Simulation summary

- Zr8Cr2FePt in C222: r2SCAN (remark: doubtful: it includes the strain energy of another functional's geometry) formation energy referenced to the C222 phases of Zr8Fe3Pt and Zr8Cr3Pt -19.55 meV per atom